Formula & Symmetry & Case & Method & Result \\
\hline
Cs2NaInCl6 & Fm-3m & - & r²SCAN+D3(BJ) & mean clamped-ion dielectric constant 2.793; long-wavelength refractive index n$_∞$ averaged over polarisation directions 1.671; Δn (n$_e$ − n$_o$) 0.000 \\
2H-CuScO$_2$ & P6$_3$/mmc & under uniaxial strain of -3% in the [1$\bar{1}$00] direction & LDA+U & mean clamped-ion dielectric constant 5.342; long-wavelength refractive index n$_∞$ averaged over polarisation directions 2.311 \\